First-principles data

1. Cd2Nb2O7 (space group Fd-3m): G0W0 from r²SCAN, with spin-orbit coupling where it matters, averaged at 300 K, over all directions mean hole mass by G0W0 1.40 mₑ
2. Zr2(BO4)(PO4) (space group I-4m2): r2SCAN density 4.79 g/cm³, energy above competing phases 34 meV/atom, cohesive energy 6.75 eV/atom